DFT results

HSE06 on r2SCAN+rVV10 geometries predicts that cubic zinc-blende GaN with 4.17% of the cations substituted by Zn and 4.17% by Ti (zero pressure, one Ga<sub>44</sub>Zn<sub>2</sub>Ti<sub>2</sub>N<sub>48</sub> SQS) (remark: this method missed its lab check) has a computed bandgap energy (counting any defect levels) of 2.66 eV. PBE0-D3(BJ)/SMD//B3LYP-D4 predicts that the aqueous cleavage of the Ti-N bond of Ti(OOH)(OH)2-NHTi(OH)3 (a cluster model of titanium nitride in peroxide) by H2O2 (keeping its O-O bond) (3 further explicit waters, etchant at 1 mol/L, a path on which the metal first binds the new group) (remark: this method missed its lab check; the metal has fewer neighbors than in many solids, so may react far more easily than its film; the metal may hold too few waters; ωB97M-V's barriers on metals are below measured ones; forms with a further bridge, which can be much lower, were left out) has a ΔG‡(25 °C, largest rise from reactants or any earlier minimum) of 63.9 kJ/mol and a log10 of the pseudo-first-order Eyring rate constant per bond in s⁻¹ at 25 °C and 1 mol/L etchant of 1.6. r2SCAN+rVV10 predicts that (dimethylamino)trimethylsilane adsorbed on amorphous TiO2 with 4.1 OH per nm² (1.46 nm² cell) (remark: one patch of a glass that a learned potential made) has an adsorption-induced change in cell dipole moment, positive with the positive end outward of 0.48 e Å, a ZPE correction to E<sub>ads</sub> of 0.09 eV and a harmonic ΔS of adsorption at 250 °C and 1 bar of -210 J/(mol K). HSE06 on r2SCAN+rVV10 geometries predicts that antipolar orthorhombic (Pbca) ZrO2 with Sr on 6.25% of the cation sites and compensating vacancies on 3.12% of the O sites, with the dopants filling adjacent cation planes in turn, normal to the polar phase's b axis (Zr<sub>30</sub>Sr<sub>2</sub>O<sub>62</sub> supercell, cell shape and volume relaxed to zero stress) (remark: not checked against measurements) has a computed bandgap energy (counting any defect levels) of 5.15 eV. LAK on r2SCAN geometries predicts that a Ga atom (neighbours O at 1.86, 1.87, 1.87 and 1.88 Å; nearest metal Ga at 3.04 Å; 2.17 Å from the defect) at an O vacancy holding one H (charge 0; as H on metal; the missing O was bonded to 3 Ga; nearest metals Ga at 1.7 Å, Ga at 1.9 Å, Ga at 2.2 Å, In at 3.1 Å and Ga at 3.4 Å) in amorphous In-Ga-O with In:Ga = 1:5 (remark: not checked against measurements; a learned potential made the glass; the isotropic part lacks core polarization; this form is never the stable one in HSE06) has a ⁶⁹Ga Fermi-contact hyperfine constant of 28.9 MHz, a smallest-magnitude ⁶⁹Ga A-tensor principal value of 28.1 MHz, an intermediate-magnitude principal value of the ⁶⁹Ga hyperfine tensor of 29.0 MHz and a ⁶⁹Ga hyperfine principal value (largest in magnitude) of 29.5 MHz. DFT-HSE06 predicts that a Si dangling-bond center (•Si≡N3) with its Si replaced by Al near the interface between SiO<sub>2</sub> and the underlying Si<sub>3</sub>N<sub>4</sub> (2.0 Å from interface 1 on the amorphous Si<sub>3</sub>N<sub>4</sub> side) (remark: one site in one model; a metastable level; the glass itself may hold the carrier; a nearby site is lower; a lower state of another sort isn't counted; this method missed its lab check) has a -1/-2 CTL referenced to the VBM of amorphous Si<sub>3</sub>N<sub>4</sub> of 4.28 eV and a -2/-3 CTL referenced to the VBM of amorphous Si<sub>3</sub>N<sub>4</sub> of 4.17 eV. HSE06 on r2SCAN geometries gives a Ga atom (neighbours O at 1.81, 1.81, 1.83 and 1.88 Å; nearest metal Zn at 2.93 Å; 2.37 Å from the defect) at interstitial H (charge +1; as a hydroxyl; nearest metals Ga at 2.4 Å, Ga at 2.5 Å, Ga at 2.5 Å, Zn at 2.6 Å and Zn at 2.7 Å) in amorphous Ga-Zn oxide (Ga:Zn = 1:1) (remark: such values missed their lab check; a learned potential made the glass) a ⁷¹Ga QCC (C_Q) of 16.1 MHz and an EFG tensor asymmetry of 0.73. RPBE + transition-state theory with a kT/h prefactor predicts that a Si dangling bond (backed by three Si) near the interface of HfO2/SiO2 on Si(001) (model 2) (0.6 Å into the Si from interface 1, the upper (001) face of Si against SiO2, total charge 0, reaction: Si• + H2 → Si-H + H) (remark: one path at one site in one model; the same calculation in HSE06 missed its lab check) has a base-10 logarithm of the zero-point-corrected forward rate in s⁻¹ at 125 °C of -1.8 and a base-10 logarithm of the zero-point-corrected forward rate in s⁻¹ at 400 °C of 4.5. r2SCAN+rVV10 gives the etch step (*O)3SnF + HCl(g) → (*O)2SnClF···*OH (HCl adding across the Sn-O back bond; Sn in place of the reacting Si atom) on α-cristobalite SiO<sub>2</sub>(101) surface with 4.9 single silanols/nm² (1.63 nm² supercell) (remark: this method missed its lab check on barriers) an intrinsic activation barrier (referenced to the adsorbed reactants) of 0.22 eV, a transition-state energy relative to the separated reactants of -0.28 eV and a reverse activation barrier of 0.83 eV. r2SCAN+rVV10 gives antipolar orthorhombic (Pbca) ZrO2 with Y on 12.5% of the cation sites and Mo on 6.25% of the cation sites (stress-free, one quasi-random Zr26Y4Mo2O64 cell) an effective coordination number around O of 3.3 and a mean O bond length of 2.133 Å. HSE06 on r2SCAN geometries predicts that an O atom (neighbours Zn at 1.91 Å (which has 4 O), Zn at 1.91 Å (4 O), In at 2.06 Å (4 O); H at 2.27 Å; 2.27 Å from the defect) at interstitial H (charge 0; as H on metal; nearest metals Zn at 1.7 Å, In at 2.4 Å, Zn at 2.7 Å, Zn at 3.0 Å and Zn at 3.8 Å) in amorphous InGaZnO4 of low density (5.53 g/cm³) (remark: a learned potential made the glass; the structure isn't a minimum in HSE06; this form is never the stable one in HSE06) has a spin-up minus spin-down s-electron count in the atomic PAW sphere of 0.006 electrons and a p-projected spin density integrated over the atomic PAW sphere of 0.086 electrons. DFT-HSE06 gives an N vacancy near the heterointerface of Al<sub>0.25</sub>Ga<sub>0.75</sub>N grown pseudomorphically on GaN(0001) (in GaN, 3.6 Å from interface 2 (GaN (000-1), N face, against Al<sub>0.25</sub>Ga<sub>0.75</sub>N), 4 Ga neighbours) (remark: one site in one model; this method missed its lab check) a vertical trap level above E<sub>V</sub> of GaN, charge state 0 → -1 of 3.84 eV, an ionic relaxation energy in charge state -1 after a vertical transition from charge state 0 of 0.70 eV, a vertical trap level above E<sub>V</sub> of GaN, charge state -1 → 0 of 2.37 eV, an ionic relaxation energy in charge state 0 after a vertical transition from charge state -1 of 0.77 eV and a ΔQ (0/-1) of 3.0 amu^½ Å. LAK on r2SCAN geometries gives a Ga atom (neighbours O at 1.88, 1.89, 1.90 and 2.10 Å; nearest metal Ga at 2.74 Å; 1.93 Å from the defect) with the most spin in its sphere at an O vacancy (charge +1; the missing O was bonded to 3 Ga and 1 Zn; nearest metals Ga at 1.6 Å, Ga at 1.9 Å, Zn at 2.6 Å, Ga at 2.8 Å and Ga at 3.6 Å) in amorphous Ga-Zn-O with Ga:Zn = 5:1 (remark: a learned potential made the glass; this form is never the stable one in HSE06) a spin-up minus spin-down s-electron count in the atomic PAW sphere of 0.054 electrons, a p-projected spin density integrated over the atomic PAW sphere of 0.078 electrons and a d component of the site-projected spin magnetisation (PAW sphere) of 0.014 electrons. DFT-HSE06 predicts that a Si vacancy near the interface of SiO2 on Si0.75Ge0.25(001) strained to Si (4.8 Å into the Si0.75Ge0.25 from interface 2, at a site bonded to 1 Ge + 3 Si, Fermi level at the VBM of Si0.75Ge0.25, against Si) (remark: one site in one model; a nearby site is lower; a lower state of another sort isn't counted; not checked against measurements) has a formation energy (q = +1) of 3.56 eV, a formation energy (q = 0) of 3.40 eV and a formation energy (q = -1) of 3.92 eV. optB88-vdW//rev-vdW-DF2 predicts that single-atom F adsorbate on the Ir(211) facet (remark: the same calculation in rev-vdW-DF2 missed its lab check) has an adsorption energy (negative values indicate binding) of -4.22 eV and a formation energy referenced to gas-phase HF and H<sub>2</sub> of -0.42 eV. DFT (LDA) gives defective SrHfO<sub>3</sub> (perovskite, 8 f.u. cell, 1 Hf vacancy + 2 O vacancies) (minimum-energy configuration among those sampled, fully optimized, P1 symmetry, a ≤ b ≤ c in pseudocubic notation) (remark: the same calculation in PBEsol on the r2SCAN+rVV10 structure missed its lab check) an a-axis high-frequency permittivity ε<sub>∞</sub> of 4.20, a b-axis optical permittivity of 4.18 and a high-frequency dielectric constant along c of 4.20. ωB97M-V//ωB97X-D3(BJ) predicts that the gas-phase dissociation WF5(OtBu)⁺ → WF4(OtBu) + F⁺ (remark: not checked against measurements; the ion is at best metastable) has a dissociation energy at 0 K of 11.95 eV. r2SCAN+rVV10 predicts that the etch step (*Si)SiCl3 + HCl(g) → *SiH + SiCl4(g) (HCl breaking the last Si-Si back bond) on Si(111), with one H on each top Si atom (1.15 nm² cell) (remark: not checked against measurements) has an E<sub>ads</sub> before reaction (negative = bound) of -0.20 eV, a ΔE<sub>rxn</sub> (separated reactants → separated products) of -0.52 eV, a reaction energy before product desorption, relative to the separated reactants of -0.70 eV and a desorption energy (E<sub>des</sub>) of the gas-phase product of 0.18 eV. ωB97M-V/SMD//B3LYP-D4 predicts that aqueous-phase scission of the boron–oxygen bond in B(OH)<sub>2</sub>-OB(OH)<sub>2</sub> (a molecular model for B<sub>2</sub>O<sub>3</sub>) by the HF<sub>2</sub>⁻ ion (extra explicit waters: 3, etchant: 1 M, mechanism: associative) (remark: this method missed its lab check; the change with temperature is unreliable) has a ΔG‡(80 °C, largest rise from reactants or any earlier minimum) of 58.4 kJ/mol and a log10 of the pseudo-first-order Eyring rate constant per bond in s⁻¹ at 80 °C and 1 mol/L etchant of 4.2. ωB97X-D3(BJ) predicts that gaseous RhF3⁻ (doublet, anion of: rhodium trifluoride) (remark: a ground state's spin is unsure) has a net Hirshfeld charge on the Rh atom of 0.30 e, a lowest F Hirshfeld atomic charge of -0.44 e, a highest q<sub>Hirshfeld</sub> among the F atoms of -0.42 e, a Rh Hirshfeld spin population of 0.89, a lowest integrated spin density on a single F atom (Hirshfeld partitioning) of -0.01 and a highest fluorine atomic spin population (Hirshfeld) of 0.06. HSE06 on r2SCAN geometries predicts that an O atom (bonded to 2 In, 1 Ga and 1 Zn at 2.02 to 2.25 Å) in amorphous phase of In-Ga-Zn-O with 2:1:3 cation stoichiometry (no defects, quench #2) (remark: such values missed their lab check; a learned potential made the glass) has a C_Q (e²qQ/h) of ¹⁷O of -1.91 MHz. transition-state theory on optB88-vdW//r2SCAN+rVV10 predicts that bis(ethylcyclopentadienyl)ruthenium adsorbed on a full inhibitor layer of bis(dimethylamino)dimethylsilane (bound by SiMe2(NMe2)2 → SiC4H12N* + C2H6N*; 1.3 per nm²), less one molecule per cell, on bare tungsten(110) (1.48 nm² surface unit cell) (remark: not checked against measurements; with estimated vibrations) has an Arrhenius activation energy for molecular desorption (250 °C) of 3.01 eV, a base-10 logarithm of the rate constant for desorption of the intact molecule in s⁻¹ at 150 °C of -17.2, a base-10 logarithm of the rate constant for desorption of the intact molecule in s⁻¹ at 250 °C of -10.3 and a base-10 logarithm of the rate constant for desorption of the intact molecule in s⁻¹ at 350 °C of -5.7. ωB97M-V/SMD//B3LYP-D4 with no outer waters predicts that the reaction of [CdCl(H<sub>2</sub>O)<sub>5</sub>]⁺ with Cl⁻ in water to give dissolved [CdCl<sub>2</sub>(H<sub>2</sub>O)<sub>4</sub>] and H<sub>2</sub>O (remark: this method missed its lab check; the method's mean absolute error on like measurements is 8.1 log units) has a lg K for complex formation at 25 °C of 8.1 and a Δ<sub>r</sub>G° at 25 °C of -46.1 kJ/mol. r2SCAN+rVV10 predicts that the reaction Al* + F* + HBr(g) → AlBr* + HF(g) at a top Al atom (originally bonded to 3 F and 3 O) on (0001) surface of fluorinated α-Al<sub>2</sub>O<sub>3</sub>, 10.2 F atoms/nm² (1.37 nm² cell of a rebuilt version of the surface) (remark: not checked against measurements; the starting site has a lower form; the surface has many rebuilt forms, and lower ones may exist) has a ΔE<sub>uptake</sub> of the ligand of 0.28 eV.